DFT results

## sphalerite zinc selenide, lanthanum-for-zinc substitution
DD-RSH-CAM results
distance from the La atom to its nearest neighbour, Se (charge +1): 2.77 Å
displacement of the La atom from the lattice site (charge +1): 1.07 Å